hybrid DFT (HSE06) predicts that Al substituting for Hf paired with Zr substituting for Hf in monoclinic hafnium oxide (charge 0, spin 1/2, about C1 symmetry, nucleus: O with 3 Hf at 2.02 to 2.16 Å, 2.93 Å from the atom with the most spin) (remark: a lower, rearranged state exists) has a ¹⁷O isotropic hyperfine coupling constant of -3.82 MHz, a ¹⁷O anisotropic hfi parameter (A∥ − a)/2 of -4.19 MHz, a C<sub>Q</sub>(¹⁷O) of -0.98 MHz, a quadrupole asymmetry parameter of 0.66, a spin-up minus spin-down electron count in the atom's Voronoi cell of 0.022 electrons and a s contribution to the site's PAW-sphere spin magnetisation of 0.001 electrons.